{"formula": "Li4CeSm3S8", "sg": "R-3m", "xc": "r²SCAN", "Ce site magnetic moment without the 4f moments on Sm [μB]": 0.98}
{"formula": "K4CeSm3S8", "sg": "R-3m", "xc": "r2SCAN+rVV10", "Ce site magnetic moment without the 4f moments on Sm [μB]": 0.99}